DFT results

| Compound | Space group | Method | Result |
|---|---|---|---|
| Mg6WO8 | Cmmm | r2SCAN with independent particles and G0W0's gap, at long wavelengths | Δn(ω→0) in the IPA 0.305; long-wavelength refractive index (IPA) 1.89 |
| spinel Y$_{2}$ZnS$_{4}$ | - | r2SCAN+rVV10 with independent particles and HSE06's gap, at long wavelengths | Δn(ω→0) in the IPA 0.000; long-wavelength refractive index (IPA) 2.39 |
| K$_{4}$BaU$_{3}$O$_{12}$ | Fmm2, no. 42 | r2SCAN+rVV10 with independent particles and HSE06's gap, at long wavelengths | Δn(ω→0) in the IPA 0.027; long-wavelength refractive index (IPA) 1.86 |
| FrH (francium hydride) | Pm-3m, no. 221 | r2SCAN with independent particles and HSE06's gap, at long wavelengths | Δn(ω→0) in the IPA 0.000; long-wavelength refractive index (IPA) 1.87 |
| ReW<sub>2</sub>TaS<sub>8</sub> | Amm2 | r2SCAN with independent particles and HSE06's gap, at long wavelengths | Δn(ω→0) in the IPA 0.672; long-wavelength refractive index (IPA) 3.17 |
| ordered InTe$_{0.125}$S$_{0.875}$ | R3m, no. 160 | r2SCAN+rVV10 with independent particles and HSE06's gap, at long wavelengths | Δn(ω→0) in the IPA 0.142; long-wavelength refractive index (IPA) 2.61 |
| DyHfN$_{2}$I | P3m1, no. 156 | r2SCAN with independent particles and G0W0's gap, at long wavelengths | Δn(ω→0) in the IPA 0.129; long-wavelength refractive index (IPA) 2.44 |
| YSb$_{3}$Te$_{7}$Se$_{2}$ | C222$_{1}$, no. 20 | an independent-particle absorption spectrum (r2SCAN, shifted to HSE06's gap) | Δn(ω→0) in the IPA 0.513; polarization-dependent absorption edge shift 0.04 eV; long-wavelength refractive index (IPA) 4.30; high-frequency dielectric constant ε$_{∞}$ in the independent-particle approximation 18.48; theoretical maximum solar cell efficiency for a film 50 nm thick 24.4 %; calculated absorption onset relative to the band gap 0.19 eV |